cubic NTa<sub>3</sub>Zr<sub>3</sub> (#227) by r2SCAN meta-GGA => shear modulus of elasticity 56 GPa, Young's modulus E 149 GPa
V2GeSiAs2 (P-4m2) by revTPSS => theoretical band gap E<sub>g</sub> 0.0 eV
NaPtGa2 (Pnma), (111) surface by r2SCAN+rVV10 => surface energy per unit area 0.9 J m-2
Ta6Ni16Ga4Ge3 (I4/mmm), (213) surface, no spin by r2SCAN meta-GGA => surface energy per unit area 2.2 J m-2
CsAsS2 (C2/m) by r2SCAN+rVV10 => theoretical band gap E<sub>g</sub> 1.8 eV
rhombohedral Al<sub>2</sub>CsF<sub>15</sub>Ti<sub>2</sub> (#167) by HSE06 hybrid DFT => theoretical band gap E<sub>g</sub> 7.2 eV
orthorhombic LiPt<sub>3</sub> (#65) by r2SCAN meta-GGA => crystallographic density D<sub>x</sub> 17.07 g cm⁻³, formation energy with respect to competing phases -45 meV per atom, cohesion energy 5.13 eV/atom, DOS(E<sub>F</sub>) 0.62 per eV per atom
AlB2-type scandium diboride by r2SCAN meta-GGA => net magnetization 0.0 μB per atom
orthorhombic O<sub>4</sub>Se<sub>6</sub>Si<sub>5</sub> (#20) by r2SCAN meta-GGA => formation energy -1.5 eV/atom
tetragonal F<sub>12</sub>GaLiMg<sub>4</sub> (116) surface (#109) by r2SCAN meta-GGA => surface energy per unit area 0.9 J m-2
rhombohedral Al<sub>2</sub>AsSi<sub>2</sub>Y<sub>2</sub> (01-18) surface (#166) by r2SCAN+rVV10 => electron work function 4.2 eV
monoclinic ILa<sub>3</sub>O<sub>6</sub>Th (#12) by r2SCAN meta-GGA => crystallographic density D<sub>x</sub> 6.36 g cm⁻³, formation energy with respect to competing phases 25 meV per atom, cohesion energy 6.91 eV/atom